Simulation summary

When Zr_{Hf} (site 1 of 3) in hafnium titanium nitride (Hf6TiN7) (I4/mmm, #139) (8.33% Zr) is calculated with r²SCAN, the lattice constant a is 3.180 Å, the lattice constant c is 31.51 Å, the mean distance from the doped site to its 6 nearest neighbours is 2.253 Å and the change in volume per atom is 0.271 %.

When intermetallic Pt3Sn2 (Pnma, #62) is calculated with N12, the calculated band gap is 0.00 eV.